AsMn₃ (Cmcm); r2SCAN meta-GGA; nearest-neighbour bond length d(Mn–As) 2.54 Å
Hg₂Nb₂O₇ (Fd3̄m); r2SCAN meta-GGA; nearest-neighbour bond length d(Nb–O) 1.97 Å; nearest-neighbour bond length d(Hg–O) 2.27 Å
As₄CdMgSi₂ (I4̄); r2SCAN meta-GGA; nearest-neighbour bond length d(Si–As) 2.36 Å; nearest-neighbour bond length d(Mg–As) 2.61 Å; nearest-neighbour bond length d(Cd–As) 2.66 Å
N₆Nb₅ (P6₃/mcm); r2SCAN meta-GGA; nearest-neighbour bond length d(Nb–N) 2.14 Å